Simulation summary

When a surface O atom (bonded to Ti, and to Si of the adsorbate; 0.4 Å above the adsorbate-free surface's top heavy atom) beside reacted SiH2I2 (split into H2ISi (on O) and I (on Ti)) on hydroxylated anatase TiO2(001), with 4.7 terminal OH per nm² (coverage 0.78 per nm²) is calculated with r2SCAN+rVV10 (remark: the real surface's full reconstruction is left out; other products may be lower), the bond distance R(O–Ti) is 1.87 Å and the d(O–Si_ads) is 1.61 Å.